Simulation summary

Task: estimate the result of a mean-field microkinetic model on optB88-vdW//rev-vdW-DF2 (worse than guessing on published processes) for thermal ALD cycle CoH(PF3)4/purge/O2/purge/NH3/purge for Co growth on Co(0001) (doses: 10 Pa for 2 s then 100 Pa for 10 s then 100 Pa for 10 s, with 5 s purges) (remark: this model missed its lab check; unlimited, CVD-like growth from an endless supply of gas, with solid Co3O4 favoured).
Answer: net Co GPC at 100 °C 0.19 atoms/nm²